Crystal & Symmetry & Case & Functional & Remark & Result \\
\hline
TaSrNO₂ & Pmc2₁ & uniaxial strain ε = -2% along [010] & DFT (PBEsol) & doubtful & harmonic mean of the directional hole effective masses 0.759 m₀ \\
Al₄ZnAs₄S & R3m & biaxial ε∥ = -3.6%, (0001) plane & DFT (PBEsol) & - & electron effective mass 0.33 m₀ \\